formula  symmetry  theory  mean density of states in a window of roughly ±0.2 eV centred on EF [states/eV per atom]  maximum spin magnetic moment on a single atom [μ_B]  highest atom-resolved orbital moment mL in absolute value [μ_B]
ScIrCoGe  F-43m  PBEsol+SOC  0.342  0.955  0.018